1. one Re atom on a free-standing graphene membrane with a H-terminated nanopore made by removing one six-membered ring, with 6 rim atoms bearing one H each: r2SCAN+rVV10 (remark: this method missed its lab check; a second code binds it more weakly; a lower state that displaces an atom of the sheet isn't counted) binding energy at the most stable site, relative to the free atom (positive = bound) 0.80 eV
2. 3C-GaP, V_Ga-V_P associate, charge -1, spin 1/2, about Cs symmetry, nucleus: P with 4 Ga at 2.36 to 2.37 Å, 5.84 Å from the atom with the most spin, mean of 2 alike: DD-PBE0 on HSE06 geometries (remark: this charge is never the stable one) atomic spin population (Voronoi partitioning) 0.009 electrons